| formula | case | method | remark | result |
|---|---|---|---|---|
| Ge(111) with a monolayer of H (one on each outermost Ge atom) | etch step (*Ge)SiF3 + H2O(g) → *GeH + SiF3(OH)(g) (H2O breaking the last Si-Ge back bond), simulation cell of 1.25 nm² | RPBE//r2SCAN+rVV10 | not checked against measurements | adsorption energy before reaction (negative if bound) 0.15 eV; reaction energy (from the separated reactants to the separated products) -0.78 eV; reaction energy (from the separated reactants to the adsorbed products, before desorption) -0.69 eV; desorption energy of the gaseous product -0.09 eV |
| diamond(100)-(2×1) with each dimer atom capped by one H | etch step (*C)2(*CH)CH + CH3(g) → (*C)2(*CH)C• + CH4(g) (CH3• taking H), simulation cell of 1.01 nm² | RPBE//r2SCAN+rVV10 | not checked against measurements | adsorption energy before reaction (negative if bound) 0.02 eV; reaction energy (from the separated reactants to the separated products) -0.22 eV; reaction energy (from the separated reactants to the adsorbed products, before desorption) -0.15 eV; desorption energy of the gaseous product -0.06 eV |
| hydroxylated m-HfO2(-111) (2.3 terminal OH nm⁻², 2.3 bridging OH nm⁻²) | reaction O-H* + NbF5 → O-NbF4* + HF (first ligand exchange), in-plane supercell area of 1.31 nm² | RPBE//r2SCAN+rVV10 | not checked against measurements; other bonds change too | adsorption energy before reaction (negative if bound) -1.35 eV |
| F-covered amorphous SiO2 (4.1 F atoms/nm²) | etch step (*O)2SiF2 + F(g) → (*O)SiF3 + *O• (F• breaking the Si-O back bond, from the Si side; once the site has reacted with 1 HF), Si site, starting bonds (Å): F 1.56, F 1.57, O 1.60, O 1.60, cell 1.45 nm² | ωB97M-V//r2SCAN+rVV10 | not checked against measurements; one patch of a glass that a learned potential made; one site of one small amorphous model; the surface is metastable, as it has a lower form | adsorption energy before reaction (negative if bound) -0.10 eV; reaction energy (from the separated reactants to the product) -0.89 eV |
| H/InN(000-1) | reaction Ga(C2H5)3(g) + H* → Ga(C2H5)2* + C2H6(g) (exchange with a surface group; the molecule's C atom bonds to the surface group's H atom, and the rest of the molecule stays on the surface) at a surface N atom, 3/4 ML H, 1.30 nm² supercell | r2SCAN+rVV10 | not checked against measurements | adsorption energy before reaction (negative if bound) -1.99 eV; reaction energy (from the separated reactants to the separated products) -0.95 eV; reaction energy (from the separated reactants to the adsorbed products, before desorption) -1.26 eV; desorption energy of the gaseous product 0.31 eV |
| GaN(10-10) surface with one NH2 bonded to each topmost Ga atom and one H to each topmost N atom | reaction NH2* + HCOOH → O2CH* + NH3 (surface group's replacement), in-plane supercell area of 0.99 nm² | r2SCAN+rVV10 | not checked against measurements | adsorption energy before reaction (negative if bound) -0.53 eV; reaction energy (from the separated reactants to the separated products) -0.60 eV; reaction energy (from the separated reactants to the separated products, at the best site found) -0.78 eV; reaction energy (from the separated reactants to the adsorbed products, before desorption) -1.05 eV; desorption energy of the gaseous product 0.46 eV |
| bare NiO(100) surface | etch step SF6(g) → 2 F (each on 1 Ni) + SF4 (on 1 Ni), where the SF4 is held only through its F, with no bond from its S to the surface (SF6 breaking its S-F bond), surface area of 1.38 nm² per cell | RPBE//r2SCAN+rVV10 | not checked against measurements; no Hubbard U | adsorption energy before reaction (negative if bound) 0.28 eV; reaction energy (from the separated reactants to the product) -1.29 eV |
| silicon (100) surface in the 2×1 reconstruction with one fluorine atom at each end of every dimer | etch step (*Si)2SiF2 + Cl2(g) → (*Si)SiClF2 + *SiCl (Cl2 breaking the Si-Si back bond; once the site has reacted with 1 F2), simulation cell of 1.18 nm² | RPBE//r2SCAN+rVV10 | not checked against measurements | adsorption energy before reaction (negative if bound) 0.17 eV; reaction energy (from the separated reactants to the product, at the best site found) -1.57 eV |